DFT results

Q: What does r2SCAN+rVV10 give for a top Zr atom (originally bonded to already come out onto the surface, 6.4 Å from its site, and has 6 F) carrying 1 py (py = pyridine) on fluorinated monoclinic ZrO2(-111), with 18.0 F per nm² (in a rebuilt form of the surface, 1.33 nm² cell) (remark: includes a rearrangement of the surface; the surface has many rebuilt forms, and lower ones may exist; the surface is metastable, as it has a lower form)?
A: The net Bader charge on the Zr atom is 2.81 e, the Q_Bader(ligands, total) is 0.18 e, the outward movement of the Zr atom is -0.38 Å, the length of the shortest bond between Zr and a surface atom is 2.09 Å and the residual coordination number of the Zr atom to the surface is 3.

Task: estimate the r2SCAN+rVV10 result for a top Zr atom (originally bonded to 6 F) carrying 4 CF3COO (the surface has 4 F fewer) on β-ZrF₄ (100) surface (1.54 nm² supercell) (remark: a state may be metastable).
Answer: net Bader charge on the Zr atom 2.91 e, Q_Bader(ligands, total) -2.75 e, outward movement of the Zr atom 0.19 Å, length of the shortest bond between Zr and a surface atom 2.11 Å and residual coordination number of the Zr atom to the surface 5

Task: estimate the r2SCAN+rVV10 result for a top Zr atom (originally bonded to 6 F) carrying 4 C2H5 (the surface has 4 F fewer) on β-ZrF₄ (100) surface (1.54 nm² supercell).
Answer: net Bader charge on the Zr atom 2.25 e, Q_Bader(ligands, total) -1.98 e, outward movement of the Zr atom 1.71 Å, length of the shortest bond between Zr and a surface atom 2.21 Å and residual coordination number of the Zr atom to the surface 2